First-principles data

the reaction Ir(C2H4)2(acac)* → Ir(C2H4)(acac)* + C2H4* on Ir(211) precovered with 7.7 O per nm² (1.82 nm² cell, acac: acetylacetonate) was studied in harmonic transition-state theory on optB88-vdW//rev-vdW-DF2 (remark: the same calculation in rev-vdW-DF2 missed its lab check on clean surfaces' barriers; DFT didn't follow the whole path; may be too fast, as any rise to the separated fragments isn't counted), where its base-10 logarithm of the forward reaction rate constant in s⁻¹ at 200 °C equals 3.3, its base-10 logarithm of the forward reaction rate constant in s⁻¹ at 300 °C equals 4.9, its base-10 logarithm of the forward reaction rate constant in s⁻¹ at 400 °C equals 6.0 and its log10(reaction probability per collision from the gas) at 300 °C, site blocking by the layer ignored equals 0.0.